Crystal & System & Functional & Remark & Result \\
\hline
the aqueous cleavage of the Si-N bond of Si(OH)3-NHSiH3 (a cluster model of silicon nitride) by F⁻ & no further explicit waters, etchant at 1 mol/L, associative path & LC-ωPBE-D3(BJ)/SMD//B3LYP-D4 & this method missed its lab check; with so few waters the separated reactants lie too high, so the etchant seems too reactive & relative Gibbs energy of the pre-reactive complex (25 °C, separated reactants as zero) -34.1 kJ/mol; ΔG‡(TS1) vs. separated reactants (Si–F formation, 25 °C) -9.7 kJ/mol; ΔG of the adduct intermediate with respect to the separate reactants at 25 °C -39.0 kJ/mol; free energy of the second transition state (Si–N bond breaking and hydrogen transfer) with respect to the isolated reactants at 25 °C 47.0 kJ/mol; relative free energy of the product complex (PC) at 25 °C, with the sum of the isolated reactants set to zero -42.1 kJ/mol \\
breaking of the In-N bond in a cluster model of InN, In(OH)2(H2O)-NH2, on reaction with OH⁻ in the aqueous phase & 3 further explicit waters, etchant at 1 mol/L, hydrolysis & r2SCAN-D4/SMD//B3LYP-D4 & this method missed its lab check; includes the metal's uptake of water; the metal may hold too few waters & relative Gibbs energy of the pre-reactive complex (25 °C, separated reactants as zero) -30.3 kJ/mol; Gibbs free energy of activation for In–N bond cleavage at 25 °C relative to the separated reactants 0.7 kJ/mol; relative free energy of the product complex (PC) at 25 °C, with the sum of the isolated reactants set to zero -3.4 kJ/mol \\
aqueous oxidation of the Ge-Ge bond of Ge(SiH3)2(OH)-GeH3 (a cluster model of SiGe) by HO2⁻ & 3 further explicit waters, etchant at 1 mol/L, one-step oxidation & ωB97M-V/C-PCM//B3LYP-D4 & this method missed its lab check & relative Gibbs energy of the pre-reactive complex (25 °C, separated reactants as zero) 6.6 kJ/mol; Gibbs energy of the transition state relative to the separated reactants (2 Ge-O bonds form, Ge-Ge breaks, O-O breaks and H transfer, 25 °C) 68.0 kJ/mol; relative free energy of the product complex (PC) at 25 °C, with the sum of the isolated reactants set to zero -344.2 kJ/mol \\
cleavage of the Si–N bond by H3PO4 in water for the Si(CH3)(OH)2-NHSiH3 cluster model of SiCN & 3 further explicit waters, etchant at 1 mol/L, associative path & ωB97M-V/C-PCM//B3LYP-D4 & this method missed its lab check & relative Gibbs energy of the pre-reactive complex (25 °C, separated reactants as zero) 20.6 kJ/mol; ΔG‡(TS1) vs. separated reactants (Si–O formation, 25 °C) 42.2 kJ/mol; ΔG of the adduct intermediate with respect to the separate reactants at 25 °C 7.3 kJ/mol; ΔG‡(TS2) with respect to the separated reactants for Si–N bond scission at 25 °C 5.6 kJ/mol; relative free energy of the product complex (PC) at 25 °C, with the sum of the isolated reactants set to zero -38.7 kJ/mol \\
the aqueous cleavage of the Si-C bond of Si(OH)3-C(SiH3)3 (a cluster model of SiC or SiCO) by acid hydrolysis with H3O⁺ & 3 further explicit waters, etchant at 1 mol/L, associative path & PBE0-D3(BJ)/SMD//B3LYP-D4 & this method missed its lab check; probably too high, as the hydronium must stay beside the bond & relative Gibbs energy of the pre-reactive complex (25 °C, separated reactants as zero) 22.9 kJ/mol; ΔG‡(TS1) vs. separated reactants (Si–O formation, 25 °C) 96.8 kJ/mol; Gibbs free energy of TS2 (Si–C bond cleavage with 3 H transfers) relative to the separated reactants at 25 °C 169.0 kJ/mol; relative free energy of the product complex (PC) at 25 °C, with the sum of the isolated reactants set to zero -32.7 kJ/mol \\
reaction of aqueous HF with GeH(SiH3)F-H (a cluster model of SiGe) that breaks the Ge-H bond & 3 further explicit waters, etchant at 1 mol/L, associative path & LC-ωPBE-D3(BJ)/SMD//B3LYP-D4 & this method missed its lab check & relative Gibbs energy of the pre-reactive complex (25 °C, separated reactants as zero) 24.3 kJ/mol; ΔG of the adduct intermediate with respect to the separate reactants at 25 °C 42.6 kJ/mol; Gibbs free energy of TS2 (Ge–H cleavage and 2 H transfers) relative to the separated reactants at 25 °C 128.7 kJ/mol; relative free energy of the product complex (PC) at 25 °C, with the sum of the isolated reactants set to zero 4.2 kJ/mol \\
Si–C bond-breaking reaction of SiF3-CH2SiH3 (a cluster modeling SiC or SiCO) with OH⁻ in water & 3 further explicit waters, etchant at 1 mol/L, associative path & r2SCAN-D4/SMD//B3LYP-D4 & this method missed its lab check & relative Gibbs energy of the pre-reactive complex (25 °C, separated reactants as zero) 27.1 kJ/mol; ΔG of the adduct intermediate with respect to the separate reactants at 25 °C -51.2 kJ/mol; Gibbs energy of the second transition state relative to the separated reactants (Si-O forms, Si-C breaks and H transfer, 25 °C) 70.3 kJ/mol; relative free energy of the product complex (PC) at 25 °C, with the sum of the isolated reactants set to zero -144.4 kJ/mol \\
the aqueous oxidation of the Si-H bond of Si(NH2)3-H (a cluster model of hydrogen-rich nitride or polysilazane) by HO2⁻ & 3 further explicit waters, etchant at 1 mol/L, multistep oxidation & PBE0-D3(BJ)/SMD//B3LYP-D4 & this method missed its lab check & relative Gibbs energy of the pre-reactive complex (25 °C, separated reactants as zero) 9.9 kJ/mol; ΔG‡(TS1) vs. separated reactants (Si–O formation, 25 °C) 39.0 kJ/mol; ΔG of the adduct intermediate with respect to the separate reactants at 25 °C 15.9 kJ/mol; Gibbs free energy of TS2 (H–O formation, Si–H and O–O cleavage, H transfer) relative to the separated reactants at 25 °C 49.1 kJ/mol; relative free energy of the product complex (PC) at 25 °C, with the sum of the isolated reactants set to zero -436.2 kJ/mol \\
the aqueous cleavage of the Si-O bond of Si(OSiH3)(CH3)2-OSiH3 (a cluster model of a low-k organosilicate) by HF2⁻ & 3 further explicit waters, etchant at 1 mol/L, associative path & PBE0-D3(BJ)/SMD//B3LYP-D4 & this method missed its lab check & relative Gibbs energy of the pre-reactive complex (25 °C, separated reactants as zero) 32.5 kJ/mol; ΔG‡(TS1) vs. separated reactants (Si–F formation, 25 °C) 86.8 kJ/mol; ΔG of the adduct intermediate with respect to the separate reactants at 25 °C 66.0 kJ/mol; free energy of the second transition state (Si–O bond breaking and hydrogen transfer) with respect to the isolated reactants at 25 °C 78.6 kJ/mol; relative free energy of the product complex (PC) at 25 °C, with the sum of the isolated reactants set to zero 35.8 kJ/mol \\
Si-N bond breaking by H2O (H2SO4-assisted, aqueous, Si3N4 cluster model Si(NHSiH3)3-NH2) & 3 further explicit waters, etchant at 1 mol/L, its parts already together, associative path & LC-ωPBE-D3(BJ)/SMD//B3LYP-D4 & this method missed its lab check & relative Gibbs energy of the pre-reactive complex (25 °C, separated reactants as zero) -27.3 kJ/mol; ΔG‡(TS1) vs. separated reactants (Si–O formation, 25 °C) 10.5 kJ/mol; relative Gibbs energy of intermediate 1 (adduct, 25 °C, separated reactants = 0) -5.6 kJ/mol; G_rel of the 2nd TS (H transfer, 25 °C, reference: reactants at infinite separation) 2.4 kJ/mol; Gibbs free energy change from the separated reactants to the second intermediate, an adduct, at 25 °C -9.6 kJ/mol; Gibbs free energy of the third intermediate (adduct) relative to the separated reactants at 25 °C -46.9 kJ/mol \\
reaction of H3O⁺(aq) with the Nb2O5 model cluster NbO(OH)2-ONbO(OH)2 that hydrolyzes the Nb–O bond & 3 further explicit waters, etchant at 1 mol/L, hydrolysis & r2SCAN-D4/SMD//B3LYP-D4 & this method missed its lab check; includes the metal's uptake of water; the metal may hold too few waters; forms with a further bridge, which can be much lower, were left out & relative Gibbs energy of the pre-reactive complex (25 °C, separated reactants as zero) -14.5 kJ/mol; relative free energy of the product complex (PC) at 25 °C, with the sum of the isolated reactants set to zero 31.2 kJ/mol \\
aqueous cleavage of the Sn-O bond of Sn(OH)3-OGa(OH)2(H2O) (a cluster model of an oxide of In, Ga, Zn or Sn, such as IGZO or ITO) by oxalic acid & 3 further explicit waters, etchant at 1 mol/L, a path on which the metal first binds the new group & PBE0-D3(BJ)/SMD//B3LYP-D4 & this method missed its lab check; includes the metal's uptake of water; the metal may hold too few waters; forms with a further bridge, which can be much lower, were left out & relative Gibbs energy of the pre-reactive complex (25 °C, separated reactants as zero) -43.7 kJ/mol; ΔG‡(TS1) vs. separated reactants (Sn–O formation, 25 °C) -37.8 kJ/mol; G(first intermediate) − G(separated reactants) at 25 °C (intermediate with the bond intact and a new non-water group on the metal) -82.1 kJ/mol; Gibbs free energy of TS2 (Sn–O bond formation) relative to the separated reactants at 25 °C -35.0 kJ/mol; second-intermediate free energy referenced to the free reactants (bond not yet broken, entering group other than water bonded to the metal, 25 °C) -110.7 kJ/mol; TS3 free energy vs. free reactants (Sn-O bond rupture, 25 °C) -68.5 kJ/mol \\
the aqueous cleavage of the Si-Si bond of SiH(OH)-Si on an edge of a ten-atom cage cut from silicon and capped with H, as on a (100) face (a cluster model of silicon) by HF2⁻ & 3 further explicit waters, etchant at 1 mol/L, associative path & LC-ωPBE-D3(BJ)/SMD//B3LYP-D4 & this method missed its lab check & relative Gibbs energy of the pre-reactive complex (25 °C, separated reactants as zero) 18.0 kJ/mol; Gibbs activation energy ΔG‡ of TS1 measured from the separate reactants (2 H transfers with formation of the Si-F bond, 25 °C) 60.5 kJ/mol; relative Gibbs energy of intermediate 1 (adduct, 25 °C, separated reactants = 0) 46.0 kJ/mol; relative free energy of the bond-cleaved second intermediate bearing a new group on its center (25 °C, sum of isolated reactants set to zero) 66.2 kJ/mol; relative Gibbs energy of the third transition state (hydrogen transfer, 25 °C, separated reactants = 0) 70.2 kJ/mol; relative free energy of the product complex (PC) at 25 °C, with the sum of the isolated reactants set to zero -61.3 kJ/mol \\
aqueous cleavage of the Si-N bond of Si(NHSiH3)3-NH2 (a cluster model of silicon nitride) by water (helped by NH4⁺) & 3 further explicit waters, etchant at 1 mol/L, associative path & ωB97M-V/C-PCM//B3LYP-D4 & this method missed its lab check & relative Gibbs energy of the pre-reactive complex (25 °C, separated reactants as zero) 23.9 kJ/mol; ΔG of the adduct intermediate with respect to the separate reactants at 25 °C 16.5 kJ/mol; ΔG‡(TS2) with respect to the separated reactants for Si–N bond scission at 25 °C 13.9 kJ/mol; relative free energy of the product complex (PC) at 25 °C, with the sum of the isolated reactants set to zero -26.1 kJ/mol \\
the aqueous cleavage of the Si-N bond of Si(NH2)2F-NHSiH3 (a cluster model of silicon nitride) by water (helped by F⁻) & 3 further explicit waters, etchant at 1 mol/L, associative path & r2SCAN-D4/SMD//B3LYP-D4 & this method missed its lab check & relative Gibbs energy of the pre-reactive complex (25 °C, separated reactants as zero) 14.3 kJ/mol; Gibbs free energy of the first transition state (Si-O bond formation and H transfer) relative to the separated reactants at 25 °C 57.9 kJ/mol; relative Gibbs energy of intermediate 1 (adduct, 25 °C, separated reactants = 0) 33.0 kJ/mol; TS2 free energy vs. free reactants (2 H transfers, 25 °C) 32.7 kJ/mol; Gibbs free energy change from the separated reactants to the second intermediate, an adduct, at 25 °C -24.1 kJ/mol; G(TS3, 2 H transfers) − ΣG(isolated reactants) at 25 °C 34.9 kJ/mol \\
aqueous cleavage of the B-O bond of [B(OH)2(OOH)-OH]⁻ by H2O2 (keeping its O-O bond) & 3 further explicit waters, etchant at 1 mol/L, dissociative path & ωB97M-V/SMD//B3LYP-D4 & this method missed its lab check & relative Gibbs energy of the pre-reactive complex (25 °C, separated reactants as zero) 9.0 kJ/mol; Gibbs energy of the first transition state relative to the separated reactants (B-O breaks and H transfer, 25 °C) 63.4 kJ/mol; ΔG(intermediate) vs. separated reactants (bond broken, site left vacant, 25 °C) 32.1 kJ/mol; Gibbs free energy of TS2 (B–O bond formation) relative to the separated reactants at 25 °C 56.0 kJ/mol; relative free energy of the product complex (PC) at 25 °C, with the sum of the isolated reactants set to zero 3.5 kJ/mol \\
Ge-H bond breaking in GeF3-H (etch species: HF2⁻, solvent: water) & 3 further explicit waters, etchant at 1 mol/L, associative path & r2SCAN-D4/SMD//B3LYP-D4 & this method missed its lab check & relative Gibbs energy of the pre-reactive complex (25 °C, separated reactants as zero) 28.6 kJ/mol; relative Gibbs energy of intermediate 1 (adduct, 25 °C, separated reactants = 0) -28.4 kJ/mol; ΔG(TS2, Ge–F formation + H transfer) vs. separated reactants at 25 °C -18.3 kJ/mol; Gibbs free energy change from the separated reactants to the second intermediate, an adduct, at 25 °C -33.5 kJ/mol; Gibbs energy of the third transition state relative to the separated reactants (Ge-H breaks and H transfer, 25 °C) 11.0 kJ/mol; relative free energy of the product complex (PC) at 25 °C, with the sum of the isolated reactants set to zero -90.8 kJ/mol \\
the aqueous cleavage of the Si-Si bond of Si(OH)F2-SiH3 (a cluster model of silicon) by OH⁻ & 3 further explicit waters, etchant at 1 mol/L, associative path & ωB97M-V/C-PCM//B3LYP-D4 & this method missed its lab check & relative Gibbs energy of the pre-reactive complex (25 °C, separated reactants as zero) -36.7 kJ/mol; Gibbs activation energy ΔG‡ of TS1 measured from the separate reactants (2 H transfers with formation of the Si-O bond, 25 °C) 9.0 kJ/mol; ΔG of the adduct intermediate with respect to the separate reactants at 25 °C -56.3 kJ/mol; ΔG(separated reactants → TS2) at 25 °C (H transfer with Si–Si bond breaking) -12.1 kJ/mol; relative free energy of the product complex (PC) at 25 °C, with the sum of the isolated reactants set to zero -168.4 kJ/mol \\
aqueous oxidation of the Si-Si bond of Si(SiH3)(CH3)(OH)-SiH3 (a cluster model of silicon with carbon) by HO2⁻ & 3 further explicit waters, etchant at 1 mol/L, multistep oxidation & LC-ωPBE-D3(BJ)/SMD//B3LYP-D4 & this method missed its lab check & relative Gibbs energy of the pre-reactive complex (25 °C, separated reactants as zero) -8.9 kJ/mol; ΔG‡(TS1) vs. separated reactants (Si–O formation, 25 °C) 34.2 kJ/mol; ΔG of the adduct intermediate with respect to the separate reactants at 25 °C 33.5 kJ/mol; Gibbs energy at 25 °C of the second activated complex (formation of Si–O, scission of Si–Si and O–O, transfer of hydrogen) taking the separated reactants as zero 48.0 kJ/mol; relative free energy of the product complex (PC) at 25 °C, with the sum of the isolated reactants set to zero -530.9 kJ/mol \\
the aqueous cleavage of the Zn-O bond of Zn(OH)(H2O)2-OSn(OH)3 (a cluster model of an oxide of In, Ga, Zn or Sn, such as IGZO or ITO) by HF & 3 further explicit waters, etchant at 1 mol/L, a path on which the metal first binds the new group & r2SCAN-D4/SMD//B3LYP-D4 & this method missed its lab check; includes the metal's uptake of water; the metal may hold too few waters; forms with a further bridge, which can be much lower, were left out & relative Gibbs energy of the pre-reactive complex (25 °C, separated reactants as zero) -99.9 kJ/mol; ΔG‡(TS1) vs. separated reactants (Zn–F formation, 25 °C) -83.8 kJ/mol; ΔG of the intermediate vs. separated reactants (bond intact, new ligand other than H2O on the metal, 25 °C) -112.3 kJ/mol; ΔG‡(TS2) with respect to the separated reactants for Zn–O bond scission at 25 °C -68.8 kJ/mol; relative free energy of the product complex (PC) at 25 °C, with the sum of the isolated reactants set to zero -89.9 kJ/mol \\
aqueous cleavage of the Si-N bond of Si(NHSiH3)3-NH2 (a cluster model of silicon nitride) by H2O2 (keeping its O-O bond) & 3 further explicit waters, etchant at 1 mol/L, associative path & ωB97M-V/C-PCM//B3LYP-D4 & this method missed its lab check & relative Gibbs energy of the pre-reactive complex (25 °C, separated reactants as zero) 26.6 kJ/mol; ΔG‡(TS1) vs. separated reactants (Si–O formation, 25 °C) 60.1 kJ/mol; ΔG of the adduct intermediate with respect to the separate reactants at 25 °C 17.5 kJ/mol; ΔG‡(TS2) with respect to the separated reactants for Si–N bond scission at 25 °C 14.5 kJ/mol; relative free energy of the product complex (PC) at 25 °C, with the sum of the isolated reactants set to zero -22.6 kJ/mol \\
Si-N bond breaking by H2O (H2SO4-assisted, aqueous, Si3N4 cluster model Si(NHSiH3)2F-NHSiH3) & 3 further explicit waters, etchant at 1 mol/L, its parts already together, associative path & r2SCAN-D4/SMD//B3LYP-D4 & this method missed its lab check & relative Gibbs energy of the pre-reactive complex (25 °C, separated reactants as zero) 24.6 kJ/mol; relative Gibbs energy of intermediate 1 (adduct, 25 °C, separated reactants = 0) 6.3 kJ/mol; G_rel of the 2nd TS (H transfer, 25 °C, reference: reactants at infinite separation) 14.0 kJ/mol; Gibbs free energy change from the separated reactants to the second intermediate, an adduct, at 25 °C 13.6 kJ/mol; G_rel of the 3rd TS (Si-O bond-forming step, T = 25 °C, zero at separated reactants) 36.0 kJ/mol; Gibbs free energy of the third intermediate (adduct) relative to the separated reactants at 25 °C -1.8 kJ/mol \\
aqueous cleavage of the Si-O bond of Si(OH)F2-OSiH3 (a cluster model of SiO2) by water (helped by NH4⁺) & 3 further explicit waters, etchant at 1 mol/L, associative path & ωB97M-V/SMD//B3LYP-D4 & this method missed its lab check & relative Gibbs energy of the pre-reactive complex (25 °C, separated reactants as zero) 19.0 kJ/mol; ΔG‡(TS1) vs. separated reactants (Si–O formation, 25 °C) 39.5 kJ/mol; relative Gibbs energy of intermediate 1 (adduct, 25 °C, separated reactants = 0) 28.4 kJ/mol; Gibbs free energy change from the separated reactants to the second intermediate, an adduct, at 25 °C 35.5 kJ/mol; Gibbs free energy of the third intermediate (adduct) relative to the separated reactants at 25 °C 50.2 kJ/mol; relative free energy of the product complex (PC) at 25 °C, with the sum of the isolated reactants set to zero 28.8 kJ/mol \\
rupture of the Ge–Si bond of GeH2(SiH3)-SiH3 (a molecular model of SiGe) by F⁻-assisted water attack in aqueous medium & 3 further explicit waters, etchant at 1 mol/L, direct path with no adduct & r2SCAN-D4/SMD//B3LYP-D4 & this method missed its lab check & relative Gibbs energy of the pre-reactive complex (25 °C, separated reactants as zero) 21.6 kJ/mol; relative Gibbs energy ΔG of the intermediate (bond cleaved, incoming group bound to the central atom, 25 °C, separated reactants as zero) 162.3 kJ/mol; relative free energy of the product complex (PC) at 25 °C, with the sum of the isolated reactants set to zero 39.0 kJ/mol \\